DFT results

Formula, Space group, System, Method, Density of states within about 0.4 eV of the Fermi level [states/eV per atom]
yttrium germanide (Y5Ge3), P63/mcm, "substitutional As impurity at the Ge site, 1 of 12 replaced", DFT (PBEsol), 0.660
zirconium tantalum platinum germanide (ZrTaPtGe2), Cm, -, vdW-DF3-opt2, 0.484